Rh4Cu in #87, (1 1 0) facet, slab thickness = 8.4 Å; HSE06 (remark: doubtful: it includes the strain energy of another functional's geometry); γ_surf 2.61 J/m2
Rb2TaSCl5 in #107, neutral Cl vacancy (5-fold site), cell size N_atoms = 36; r2SCAN (remark: doubtful); total magnetization of the cell 0.500 μB; largest local magnetic moment (spin contribution) 0.374 μB
Y7Rh3 in P63mc; HSE06; electronic density of states near the Fermi level (within about 0.4 eV) 0.857 states/eV per atom
AgGaTe2 in R3m, (11-20) surface, 8.9 Å film; PBEsol; valence band maximum below the vacuum level 5.03 eV
ZrW4O12 in #139, Mo incorporated on the W sublattice, substitution level 1/8; vdW-DF2; electronic density of states near the Fermi level (within about 0.4 eV) 0.342 states/eV per atom
Ag3Cu4 in #166, (11-20) facet, slab thickness = 4.1 Å; r2SCAN; calculated band gap 0.00 eV
HgAt2 in #137, Cu incorporated on the Hg sublattice, substitution level 1/8; optB88-vdW; calculated max. energy gap near E_F 0.410 eV; calculated energy separation between the highest filled and lowest empty states 0.000 eV
ZnO in #160, neutral Zn vacancy (site 3 of 3), cell size N_atoms = 24; DSH (remark: doubtful); calculated max. energy gap near E_F 1.407 eV [experiment: undoped ZnO (hexagonal (C6v)): band gap = 3.44 eV (single crystal, direct)]